[ωB97M-V/SMD//B3LYP-D4] TS2 of the aqueous SiH2F-GeH3 + F⁻ reaction (Si–Ge cleavage, cluster model of SiGe), 3 further explicit waters, etchant at 1 mol/L, associative path; at this point: Si-Ge breaks: Wiberg bond order (WBO) of the silicon–germanium bond to the leaving group = 0.28, intrinsic atomic orbital (IAO) charge on the Si center = 1.40 e, leaving Ge atom charge (IAO) = -0.32 e
[ωB97M-V/SMD//B3LYP-D4] second intermediate in the aqueous cleavage of the Si-Ge bond of SiH2(GeH3)-GeH3 (a cluster model of SiGe) by F⁻ with NH4⁺, 3 further explicit waters, etchant at 1 mol/L, its parts already together, associative path; at this point: with the bond broken and a new group on the center: Wiberg bond order (WBO) of the silicon–germanium bond to the leaving group = 0.07, intrinsic atomic orbital (IAO) charge on the Si center = 0.87 e, leaving Ge atom charge (IAO) = -0.32 e, Si-F WBO (newly formed bond) = 0.53
[ωB97M-V/SMD//B3LYP-D4] INT1 for F⁻-mediated Si–Ge bond cleavage in SiH2(GeH3)–GeH3 (SiGe cluster model) in water, 1 further explicit water, etchant at 1 mol/L, associative path; at this point: adduct: Wiberg bond order (WBO) of the silicon–germanium bond to the leaving group = 0.95, intrinsic atomic orbital (IAO) charge on the Si center = 0.63 e, leaving Ge atom charge (IAO) = 0.16 e, Si-F WBO (newly formed bond) = 0.33